* PbGeCSi (P3m1): GGA-PBEsol cell parameter a 3.795 Å, c 6.306 Å
* ordered SnS1.25Se0.75 (No. 160), Ga(Sn) (next to 4 S and 2 Se), 12.5% Ga: WC (remark: doubtful: the moment doesn't fit the electron count, so bands are partly filled on this k-mesh) total spin moment per cell 0.760 μB, maximum atom-resolved spin moment 0.207 μB
* BaCaZr2O6 (Fm-3m): rigid-ion Morse (force field) (remark: doubtful: the cell and its end members may not have kept one structure) mixing energy relative to BaZrO3 and CaZrO3 in the Pm-3m structure 5.518 meV atom⁻¹
* Si3H, 2D sheet: HSE E_vac − E_CBM 3.42 eV
* LuN (Fm-3m), (001) surface, 7.0 Å film: GGA-PBEsol valence band maximum below the vacuum level 3.31 eV
* GaCoNa2O4(010) (No. 12), 7.3 Å film: HSE (remark: doubtful: the step to a band edge, which was taken from another method's bands, may not hold here) E_vac − E_CBM 2.24 eV
* Pd3NiCo4Fe8 (No. 25): PET-OMat-S (machine-learned potential) volume per atom 12.3 Å³ per atom
* Al10CoMo (No. 148), Zn(Al) (next to 9 Al and 3 Co), 2.5% Zn: GGA-PBEsol mean density of states in a window of roughly ±0.4 eV centred on EF 0.450 states/eV per atom
* titanium monosilicide, slab cut parallel to the (100) plane, about 7 Å thick, with Zr for the outermost Ti: GGA-PBE work function Φ 3.56 eV
* NbScPTe2 (No. 160), 2D sheet, 2 layers: PBE+D3(BJ) computed band-gap energy 0.00 eV
* ordered Al0.5Ga0.5N (No. 156): HSE06@PBE computed band-gap energy 3.87 eV
* C7Si (No. 156): GGA-PBEsol cell parameter a 2.654 Å, c 8.871 Å, mass density 3.443 g cm⁻³, nearest-neighbor distance averaged over all atoms 1.572 Å, minimum distance between any two atoms 1.517 Å
* MoAsBr (No. 160): HSE06@PBE computed band-gap energy 0.90 eV
* IrLaSi3(100) (No. 107), 6.4 Å film: MACE-MPA-0 (machine-learned potential) E_surf 1.22 J/m²
* SnMg2GeO6 (No. 146), Sb(Sn), 1 in 4: GGA-PBEsol total spin moment per cell 0.926 μB, maximum atom-resolved spin moment 0.127 μB
* Ga3Al2ScAs6 (No. 157): GGA-PBEsol formation energy -0.40 eV per atom
* Ga4InAlN6 (No. 8): GGA-PBE computed band-gap energy 1.53 eV
* ordered TiSi0.5Ge0.5 (No. 51): GGA-PBEsol mean density of states in a window of roughly ±0.4 eV centred on EF 0.687 states/eV per atom
* Ge5Si (No. 156): HSE computed band-gap energy 0.81 eV
* Fe3Ge(111) (No. 221), 4.1 Å film: GGA-PBEsol mean density of states in a window of roughly ±0.2 eV centred on EF 1.099 states/eV per atom, spin polarisation in the vicinity of the Fermi level -51.21 %, maximum atom-resolved spin moment 2.269 μB
* magnesium metasilicate (No. 12), neutral V(O) (next to 1 Mg and 2 Si), 30-atom cell, from the pure elements: GGA-PBEsol ΔEf 6.62 eV
* PbSi5C6 (No. 156), neutral V(C) (site 3 of 6), 36-atom cell: GGA-PBE (remark: doubtful) total spin moment per cell 0.145 μB, maximum atom-resolved spin moment 0.013 μB
* NiCoFe2 (No. 8): EAM (force field) wavenumber of the lowest-lying optical phonon at the Brillouin zone centre (negative if imaginary) 111.6 cm^-1
* CuCdSe2(11-20) (No. 160), 6.0 Å film: GGA-PBEsol E_surf 0.43 J/m²
* ZnMg2O3(11-20) (No. 164), 4.5 Å film: GGA-PBEsol nearest-neighbor distance averaged over all atoms 2.029 Å, slab thickness d between the centres of the outermost atoms 2.921 Å, minimum distance between any two atoms 1.985 Å
* HfZr3O8 (P1): r²SCAN+D3(BJ)-ATM average electron effective mass 2.48 m_0
* SnZrO4(001) (No. 141), 6.9 Å film: GGA-PBEsol E_surf 2.03 J/m²
* Li2TaNbO6 (R3), neutral Li vacancy (site 2 of 2), 40-atom cell: GGA-PBE total spin moment per cell 1 μB, maximum atom-resolved spin moment 0.140 μB
* PbHgSe2 (R3m), sheet, 2 layers: r²SCAN+D3(BJ) nearest-neighbor distance averaged over all atoms 2.704 Å, thickness t measured between outermost atomic centres 13.25 Å, average layer spacing d_avg 8.119 Å
* Al6In2CdSr3Sb3 (No. 157): PBE+rVV10L (remark: doubtful: it includes the strain energy of another functional's geometry) mixing energy relative to SrInAl2Sb and SrCdAl2Sb in the P3m1 structure 0.890 meV atom⁻¹
* ordered Mg0.2Hg0.8S (No. 119): MACE-MPA-0 (machine-learned potential) wavenumber of the lowest-lying optical phonon at the Brillouin zone centre (negative if imaginary) 22.14 cm^-1
* vanadium dioxide, slab cut parallel to the (100) plane, about 11 Å thick: vdW-DF2 magnetization M 0.33 μ_B/atom